Calculated properties

When the (10-10) surface of Mg5Zn (R32) (9.2 Å film) is calculated with HISS, the density of electronic states g(E) within roughly 0.2 eV on either side of the Fermi level is 0.370 states/eV per atom.
We ran HSE06 on the NiCu$_2$Si (100) surface (I-4m2) (5.4 Å thick layer) and found that its E$_{vac}$ − E$_F$ is 4.63 eV.
When VPd$_2$Zn (P4/mmm) is calculated with SevenNet-l3i5 (machine-learned potential), the volume per atom is 14.5 Å3/atom.
We ran PBEsol on a tellurium substitutional on sulfur (Te$_\text{S}$) (next to 1 Mo and 2 Nb) in a sheet of NbMoS$_2$Se$_2$ (1 of 12 replaced) (remark: doubtful) and found that its E$_{vac}$ − E$_F$ is 5.53 eV.
When a neutral silicon-on-carbon antisite (Si$_\text{C}$) in GeSiC (P-3m1) (24-atom supercell, referenced to the pure elements) is calculated with vdW-DF-cx (remark: doubtful: it includes the strain energy of another functional's geometry), the formation energy is -0.26 eV.
We ran PBEsol on a nitrogen substitutional on oxygen (N$_\text{O}$) (next to 2 Al, 1 Mg and 1 Zn) in MgZnAl$_4$O$_8$ (R3m) (1 of 16 replaced) and found that its substitution energy E$_{sub}$ is 5.39 eV.
When a zinc substitutional on silicon (Zn$_\text{Si}$) (5-fold site) in CaBe2Ge2-type YIr$_2$Si$_2$ (25% Zn substitution) is calculated with vdW-DF, the density of electronic states g(E) within roughly 0.4 eV on either side of the Fermi level is 0.531 states/eV per atom.
We ran r2SCAN on Rb$_3$LuF$_6$ (C2/m) and found that its electron effective mass m* is 0.53 m0.
When a manganese substitutional on lithium (Mn$_\text{Li}$) in Li$_2$O (Fm-3m) (1 of 32 replaced) is calculated with r2SCAN, the substitution energy E$_{sub}$ is 4.51 eV.
We ran r2SCAN on the InAlBSb$_3$ (010) surface (Imm2) (8.3 Å thick layer) and found that its calculated band-gap energy is 0.00 eV.
We ran PBEsol on a lanthanum substitutional on scandium (La$_\text{Sc}$) in a sheet of ScInS$_3$ (1 of 4 replaced) (remark: doubtful) and found that its E$_{vac}$ − E$_{CBM}$ is 4.48 eV.
When a neutral vacancy on the strontium sublattice (V$_\text{Sr}$) in SrMnP (P4/nmm) (24-atom supercell, referenced to the pure elements) is calculated with HSE06 (remark: doubtful: it includes the strain energy of another functional's geometry), the formation energy is 1.55 eV.
When ZrCrB (P4/nmm) is calculated with LDA (remark: without LO-TO splitting), the maximum zone-center phonon frequency (no LO-TO splitting) is 561 cm^-1.
When Ag substituting for Mg (site 1 of 2) in β-MgMoO4 (C2/m) (1 in 4) is calculated with LDA (remark: doubtful: it includes the strain energy of another functional's geometry), the substitution energy E$_{sub}$ is 6.34 eV.
We ran PBEsol on the YScAs (100) surface (P4/nmm) (8.1 Å thick layer) and found that its surface formation energy is 1.33 J m⁻².
When D019 Ti$_3$Al is calculated with HSE06, the calculated energy gap between occupied and unoccupied states is 0.000 eV.